Computed values

Within DFT-PBEsol, VWRuC (space group P-6m2) is found to have an elastic constant C33 of 558.1 GPa, an elastic constant C44 of 81.41 GPa, a Poisson's ratio (Hill average) of 0.312, a longitudinal speed of sound in a polycrystal of 6.257 km/s, a transverse speed of sound in a polycrystal of 3.271 km/s and an elastic Debye temperature of 476.9 K.

Mo2NbRu2Cu (space group P4mm) was studied in DFT-PBEsol, where its elastic constant C33 equals 328.4 GPa, its elastic constant C44 equals 124.9 GPa, its Drude plasma energy (mean over directions) equals 6.639 eV, its Drude plasma energy (in the basal plane) equals 7.366 eV, its resistivity times mean free path, ρλ (mean over directions) equals 5.816 10⁻¹⁶ Ω m² and its resistivity times mean free path, ρλ (in the basal plane) equals 4.510 10⁻¹⁶ Ω m².

Within DFT (LDA), CuAg3 (space group P-6m2) is found to have an elastic constant C33 of 253.6 GPa, an elastic constant C44 of 33.87 GPa, a Poisson's ratio (Hill average) of 0.382, a longitudinal speed of sound in a polycrystal of 4.298 km/s, a transverse speed of sound in a polycrystal of 1.875 km/s and an elastic Debye temperature of 256.2 K.

Within DFT-PBEsol, hexagonal HfCuZn4 (space group P6/mmm) is found to have an elastic constant C33 of 192.6 GPa, an elastic constant C44 of 14.61 GPa, a Drude plasma energy (mean over directions) of 5.740 eV, a Drude plasma energy (in the basal plane) of 4.948 eV, a Drude plasma energy (along c) of 7.062 eV and a resistivity times mean free path, ρλ (mean over directions) of 10.86 10⁻¹⁶ Ω m².

Within DFT-PBEsol, tetragonal YTi5Al4 (space group P4/mmm) is found to have an elastic constant C33 of 146.8 GPa, an elastic constant C44 of 73.79 GPa, a Poisson's ratio (Hill average) of 0.280, a longitudinal speed of sound in a polycrystal of 6.384 km/s, a transverse speed of sound in a polycrystal of 3.526 km/s and an elastic Debye temperature of 454.6 K.

tetragonal Sc2CuGa (space group P4/mmm) was studied in DFT-PBEsol, where its elastic constant C33 equals 125.9 GPa, its elastic constant C44 equals 69.18 GPa, its Drude plasma energy (mean over directions) equals 4.302 eV, its Drude plasma energy (in the basal plane) equals 4.298 eV, its Drude plasma energy (along c) equals 4.311 eV and its resistivity times mean free path, ρλ (mean over directions) equals 11.02 10⁻¹⁶ Ω m².

Within SOGGA, tetragonal FePd3Al4 (space group P4/mmm) is found to have an elastic constant C33 of 242.9 GPa, an elastic constant C44 of 106.8 GPa, a Poisson's ratio (Hill average) of 0.305, a longitudinal speed of sound in a polycrystal of 6.199 km/s, a transverse speed of sound in a polycrystal of 3.284 km/s and an elastic Debye temperature of 461.2 K.

Within DFT-r2SCAN, AuInS2 (space group R-3m) is found to have an elastic constant C33 of 251.4 GPa, an elastic constant C44 of 5.72 GPa and a Poisson's ratio (Hill average) of 0.392.

Within optB88-vdW, tetragonal SrTiN2 (space group I-42d) is found to have an elastic constant C33 of 89.18 GPa, an elastic constant C44 of 53.39 GPa, a highest zone-centre vibration of the computed cell of 810.2 cm⁻¹, a Poisson's ratio (Hill average) of 0.388, a longitudinal speed of sound in a polycrystal of 5.560 km/s and a transverse speed of sound in a polycrystal of 2.381 km/s.

Within DFT-PBEsol, tetragonal Hf2Co (space group I4/mcm) is found to have an elastic constant C33 of 217.8 GPa, an elastic constant C44 of 34.77 GPa and a Poisson's ratio (Hill average) of 0.393.

tetragonal CaAlSi (space group P4/nmm) was studied in DFT-PBEsol, where its elastic constant C33 equals 99.12 GPa, its elastic constant C44 equals 38.30 GPa, its Drude plasma energy (mean over directions) equals 4.419 eV, its Drude plasma energy (in the basal plane) equals 4.865 eV, its Drude plasma energy (along c) equals 3.352 eV and its resistivity times mean free path, ρλ (mean over directions) equals 13.29 10⁻¹⁶ Ω m².

trigonal CaInCrF6 (space group P312) was studied in DFT-r2SCAN, where its elastic constant C33 equals 27.92 GPa, its elastic constant C44 equals 9.62 GPa, its largest spin moment on one atom equals 2.558 μB, its Poisson's ratio (Hill average) equals 0.374, its longitudinal speed of sound in a polycrystal equals 3.641 km/s and its transverse speed of sound in a polycrystal equals 1.631 km/s.